Calculated properties

We ran DFT (PBEsol) on V_Ga[0] in monoclinic Ga2Te3 in Cm, no. 8 (35 atoms/cell) and found that its mean outward displacement of first-shell atoms from the defect site is -0.243 Å and its max. displacement of host atoms is 0.907 Å. When trigonal In2SnSiO6 in P31m, no. 157 is calculated with AM05, the computed VBM–CBM gap is 1.51 eV. When a (100)-oriented tetragonal Mn2Fe5Al surface in I4/mmm, no. 139 (5.8 Å thick) is calculated with MACE-MPA-0 (machine-learned potential), the surface energy per unit area is 2.35 J/m^2. When V_Se[0] in tetragonal GeSe2 in I-42d, no. 122 (in the germanium-rich limit, using a cell of 30 atoms) is calculated with DFT (r2SCAN), the defect formation enthalpy ΔH_f is 1.03 eV. When monoclinic V3S4 in C2/m, no. 12 is calculated with DFT (PBEsol) (remark: not the ground state), the density of states N(E) averaged over approximately E_F ± 0.2 eV is 0.541 states/eV per atom, the degree of spin polarisation around E_F is 6.24 % and the largest atomic spin magnetic moment is 1.389 μ_B. When Cd_Cu in monoclinic Hf6PdCu in C2/m, no. 12 (1-in-4 replacement) is calculated with DFT (r2SCAN), the a is 6.325 Å, the unit-cell parameter b is 6.323 Å, the lattice constant c is 8.606 Å, the mean distance between the dopant and its 12 nearest neighbours is 3.012 Å and the relative change in volume per atom is 1.321 %. We ran N12 on the (100) surface of CaSnO3 in Pnma (8.5 Å film) (remark: doubtful: it includes the strain energy of another functional's geometry) and found that its surface energy per unit area is 1.27 J/m^2. We ran PBEsol+SOC on Mn substituting for Rh in RhTeBr in P3m1 (1 in 9) and found that its total spin moment m_s of the cell is 3.993 μ_B, its largest atomic spin magnetic moment is 3.848 μ_B and its highest atom-resolved orbital moment m_L in absolute value is 0.025 μ_B. We ran PET-OMat-S (machine-learned potential) on orthorhombic Fe3Ni3Pd2 in Cmmm, no. 65 and found that its enthalpy of formation is -0.04 eV/atom. When a (110)-oriented tetragonal Mg5Pd4In4 surface in I4/m, no. 87 (8.6 Å thick) is calculated with DFT (r2SCAN), the work function φ is 3.99 eV. When a (010)-oriented orthorhombic CdZn2Te3 surface in Imm2, no. 44 (19.7 Å thick) is calculated with hybrid DFT (HSE06), the surface energy per unit area is 0.26 J/m^2. We ran HSEsol on Au_Ru in cubic ScHfRuNi in F-43m, no. 216 (1-in-8 replacement) and found that its density of states N(E) averaged over approximately E_F ± 0.4 eV is 0.532 states/eV per atom.